{"formula": "O interstitial defect in a low-density amorphous InGaZnO4 network (5.24 g cm⁻³)", "case": "at a site where it rests at charge 0 as a peroxide ion, with O bonded to Ga at 1.91 Å, Ga at 1.95 Å, and O bonded to In at 2.17 Å", "xc": "HSE06 (relaxed in HSE06)", "remark": "a learned potential made the glass; not checked against measurements, and a related check on crystals missed; the RPA puts such levels lower in energy; one site in one model", "charge-state transition level (2−/0) under the CBM [eV]": 1.01}
{"formula": "diamond cubic Si", "sg": "Fd-3m", "case": "Al on Si's site next to interstitial C, charge 0, C2v symmetry, atom: the defect's Al, with 1 C and 4 Si as neighbours", "xc": "r2SCAN", "largest wavenumber from the one-atom partial Hessian (rest of the lattice frozen) [cm-1]": 457, "ν̃_E (intermediate-stiffness axis, all other atoms fixed) [cm-1]": 406, "ν̃_E (softest axis, all other atoms fixed) [cm-1]": 142}
{"formula": "hydrogen interstitial (H_i) in amorphous Ga-Zn oxide with Ga:Zn = 1:5", "case": "150-atom supercell, sample 5", "xc": "r2SCAN", "remark": "a learned potential made the glass; not checked against measurements", "mean O-site energy relative to the most stable form identified, over all O sites, +1 charge state [eV]": 0.81, "standard deviation of the energy distribution over all O sites, +1 charge state [eV]": 0.34}
{"formula": "AlP", "sg": "F-43m", "case": "1/2⟨110⟩{001} edge dislocation, Burgers vector 1/2⟨110⟩, line along ⟨110⟩, glide plane (001), core structure: 5/7 ring, dipole array with cores 19 Å apart", "xc": "r2SCAN", "remark": "the same calculation in HSE06 missed its lab check; the crystal between the cell's cores is strongly sheared", "energy of the highest occupied state above the bulk valence band maximum, taken over both cores, for a bulk band gap of 1.92 eV [eV]": 0.90, "lowest unoccupied state above the bulk valence band maximum, over both dislocation cores, for a bulk band gap of 1.92 eV [eV]": 1.68}
{"formula": "[CdCl4]2− in water", "case": "tetrahedral coordination, spin singlet", "xc": "ωB97M-V/SMD//B3LYP-D4 with no outer waters", "Cd–Cl Wiberg BO": 0.21}
{"formula": "zinc-blende ZnSe", "sg": "F-43m", "case": "Cu on Zn's site, with the pure elements as reservoirs", "xc": "r2SCAN with HSE06 band edges", "remark": "not checked against measurements", "defect formation energy with EF halfway between the VBM and CBM [eV]": 1.50, "favoured charge state with the Fermi energy at the middle of the band gap [e]": -1}
{"formula": "gas-phase reaction MoHF3 → MoF2 + HF", "xc": "PBE0-D3(BJ)", "remark": "not checked against measurements; the products need a change of spin", "one-step enthalpic barrier at 298 K [kJ/mol]": 273.4, "entropy of activation at 298 K and 1 bar (one step) [J/(mol K)]": 21}
{"formula": "gas-phase reaction GeH3(NMe2) → GeH4 + MeN=CH2", "xc": "ωB97M(2)//PBE0-D3(BJ)", "remark": "not checked against measurements", "heat of reaction at 298 K (ΔH, negative if exothermic) [kJ/mol]": 89.8}
{"formula": "(0001) surface of β-Si3N4 terminated by NH2 (6.0 nm⁻²) and NH (6.0 nm⁻²)", "case": "etch step (*N)2(*NH)SiF + HF(g) → (*N)2SiF2···*NH2 (HF adding across the Si-N back bond (to *NH); biaxially strained by +4%), lateral cell size: 1.62 nm²", "xc": "r2SCAN+rVV10", "Si-F distance at the transition state (a bond that the reaction forms) [Å]": 2.27, "N-H distance at the transition state (a bond that the reaction forms) [Å]": 1.04, "fluorine–hydrogen separation in the transition state for the bond that breaks [Å]": 1.60, "lower bound on the magnitude of the TS imaginary frequency [cm-1]": 254}
{"formula": "cubic Sc2O3", "case": "P_O, under the most favourable growth conditions for the dopant, Δμ_P = 0 eV and Δμ_O = -4.17 eV relative to the elemental phases", "xc": "r2SCAN with HSE06 band edges", "remark": "not checked against measurements", "formation energy (charge +3, Fermi level at VBM) [eV]": -4.72, "formation energy (charge +2, Fermi level at VBM) [eV]": -1.57, "formation energy (charge +1, Fermi level at VBM) [eV]": 0.50, "formation energy (charge 0, Fermi level at VBM) [eV]": 4.14, "formation energy (charge -1, Fermi level at VBM) [eV]": 7.46, "defect formation energy with EF halfway between the VBM and CBM [eV]": 3.35}
{"formula": "isolated neutral Kr–Zr diatomic system", "case": "lowest-energy electronic solution found, vs. two non-interacting atoms", "xc": "scalar-relativistic PBE0", "remark": "not checked against measurements", "two-body interaction energy at 1.3 Å separation [eV]": 61.98, "two-body interaction energy at 1.4 Å separation [eV]": 42.56, "two-body interaction energy at 1.5 Å separation [eV]": 29.43, "two-body interaction energy at 1.6 Å separation [eV]": 20.43, "two-body interaction energy at 1.8 Å separation [eV]": 9.766, "two-body interaction energy at 2 Å separation [eV]": 4.559}
{"formula": "O vacancy in the near-interface region of amorphous Al2O3 on (001)-oriented bixbyite In2O3", "case": "2.4 Å into the bixbyite In2O3 from interface 1, total charge 0, reaction: the O vacancy + H2 → 2 H on its cations", "xc": "HISS", "remark": "one path at one site in one model; the products have a lower arrangement; not checked against measurements", "reverse activation energy [eV]": 1.55, "ΔE_rxn [eV]": -1.15}
{"formula": "isolated neutral Cu–Sn diatomic system", "case": "lowest-energy electronic solution found, vs. two non-interacting atoms", "xc": "scalar-relativistic r2SCAN", "remark": "not checked against measurements", "two-body interaction energy at 0.7 Å separation [eV]": 667.0, "two-body interaction energy at 0.8 Å separation [eV]": 408.9, "two-body interaction energy at 0.9 Å separation [eV]": 257.2, "two-body interaction energy at 1 Å separation [eV]": 161.6, "two-body interaction energy at 1.1 Å separation [eV]": 99.80, "two-body interaction energy at 1.2 Å separation [eV]": 61.68}
{"formula": "EI fragmentation Ru(CO)2(N2) + e⁻ → [CO]⁺ + Ru(CO)(N2) + 2e⁻ (gas phase)", "xc": "ωB97M-V//ωB97X-D3(BJ)", "remark": "not checked against measurements", "thermochemical threshold Eth(0 K) [eV]": 15.75}
{"formula": "P substituting for Ru at the Σ3 (111)[1-10] symmetric tilt grain boundary in CsCl-type RuAl", "case": "one solute atom per 0.62 nm²", "xc": "PBEsol", "remark": "not checked against measurements; the fracture surfaces are metastable", "Rice-Wang embrittlement energy per solute atom, signed negative for embrittlers and positive for cohesion enhancers, solute at its lowest-energy site on either fracture surface [eV]": -1.57}
{"formula": "a-InGaZnO (In:Ga:Zn = 1:1:2) with one O atom replaced by N", "case": "O site, d(O–Ga) = 1.86, 1.88 Å and d(O–Zn) = 1.99 Å in the pristine structure, EF = E_CBM, chemical potentials from ½N2 and ½O2", "xc": "HSE06", "remark": "a learned potential made the glass; not checked against measurements, and a related check on crystals missed; one site in one model; includes a lasting rearrangement of the glass", "defect formation energy E^f[X^q] for q = +1 [eV]": 6.08}
{"formula": "oxygen vacancy in TaN(001)/a-SiO2/TaN(001) stack with 4.0 extra O atoms per nm²", "case": "interface 1, 2.2 Å from the electrode's outermost plane, site bonded to 1 Si and 1 Ta, 8.0×10¹³ /cm²", "xc": "HSE06", "remark": "one site in one model", "number of electrons transferred from the defect to the electrode (Bader)": 0.27}
{"formula": "isolated slab with 6 metal-atom layers built from bulk ferroelectric Pca21 Hf0.5Zr0.5O2 in the (010) orientation", "case": "polar axis c, Hf and Zr in alternate planes, with 1 × (3 O replaced by 2 N) on each face per 27 Å² cell", "xc": "one-shot HSE06 on r2SCAN+rVV10 orbitals and geometries", "remark": "not checked against measurements", "E_surf (mean of both faces, relative to the crystal and free NH3 and H2O at 0 K) [J/m²]": 4.57, "energy with respect to the bulk monoclinic (P21/c) phase and isolated NH3 and H2O molecules at 0 K [meV per cation]": 1328.4, "energy of the uncleaved crystal above the bulk monoclinic phase (space group P21/c) [meV per cation]": 66.1, "E_sub per 2 N replacing 3 O (bare film reference, NH3 source, H2O by-product, negative if favorable) [eV]": 4.535, "IP − IP_bare (each from the bulk valence band edge and averaged over both faces) [eV]": -1.00}
{"formula": "O_i in a-In-Ga-Zn-O (In:Ga:Zn = 1:3:6)", "case": "site whose q = 0 optimized structure is a peroxide, cation distances 1.92 Å (Ga) and 2.23 Å (Zn) for one O, 1.92 and 1.94 Å (both Ga) for the other", "xc": "DD-PBE0", "remark": "a learned potential made the glass; not checked against measurements, and a related check on crystals missed; one site in one model", "charge-state transition level (2−/0) under the CBM [eV]": 1.70, "charge-state transition level (2−/0) referenced to the VBM [eV]": 2.10}
{"formula": "O-precovered Ru(0001) (θ_O = 0.25 ML, hcp hollows, 2×2) with F adsorbed at 15.9 atoms/nm²", "case": "in-plane supercell area: 1.01 nm2", "xc": "r2SCAN+rVV10", "remark": "a rebuilt layer, which a real surface needn't reach", "Bader charge state (average net charge) of newly added F attached to 2 Ru [e]": -0.58, "average F–Ru bond length of added F bonded to 2 Ru [Å]": 2.042}
{"formula": "amorphous indium zinc oxide with an atomic In:Zn ratio of 1:5", "case": "O atom (bonded to 4 Zn; 2.79 Å from the defect) at interstitial H (charge -1; as H on metal; nearest metals Zn at 1.7 Å, Zn at 1.9 Å, Zn at 2.3 Å, Zn at 2.6 Å and Zn at 3.1 Å)", "xc": "HSE06 on r2SCAN geometries", "remark": "such values missed their lab check; a learned potential made the glass; usually not the lowest form at this charge", "C_Q (e²qQ/h) of ¹⁷O [MHz]": 2.81}
{"formula": "the reaction CH2* → CH* + H* on Si-terminated IrSi(011) (axes b < a < c)", "xc": "harmonic transition-state theory on r2SCAN+rVV10//rev-vdW-DF2", "remark": "the same calculation in rev-vdW-DF2 missed its lab check on barriers", "base-10 logarithm of the forward reaction rate constant in s⁻¹ at 200 °C": 0.8, "base-10 logarithm of the forward reaction rate constant in s⁻¹ at 300 °C": 3.0, "base-10 logarithm of the forward reaction rate constant in s⁻¹ at 400 °C": 4.5, "log10(k_rev/s⁻¹) at 300 °C, per site at unit coverages": 8.8}
{"formula": "the first intermediate in the aqueous cleavage of the Si-N bond of Si(NH2)3-N(CH3)SiH3 (a cluster model of SiCN) by water", "case": "3 further explicit waters, in pure water, associative path; at this point: adduct", "xc": "ωB97M-V/SMD//B3LYP-D4", "Si(central)–N(leaving) Wiberg index": 0.72, "central Si atomic charge (IAO) [e]": 1.71, "intrinsic atomic orbital (IAO) charge of the departing nitrogen [e]": -1.02, "Wiberg bond index (WBI) for the new Si-O bond": 0.57}
{"formula": "the reaction Mo(NH)Br4* → MoBr4* + NH* on Mo/N-terminated β-Mo2N(001)", "xc": "RPBE//rev-vdW-DF2", "remark": "further bonds break past the saddle", "Ea from the adsorbed reactant [eV]": 1.31}